Simulation summary

ScAl (Pm-3m), free-standing 0.6 nm diameter [100] nanowire, 5 atoms per repeat, as Al3Sc2, 300 K, current along the wire / r2SCAN meta-GGA (remark: not checked against measurements; magnetic here, unlike the bulk, perhaps spuriously; functionals differ widely on its moments; another spin state competes; very sensitive to the Fermi level) / ballistic conductance at -0.2 eV relative to the Fermi level 1.44 G₀ / ballistic conductance at -0.1 eV relative to the Fermi level 1.51 G₀ / ballistic conductance at +0.1 eV relative to the Fermi level 1.80 G₀ / ballistic conductance at +0.2 eV relative to the Fermi level 2.26 G₀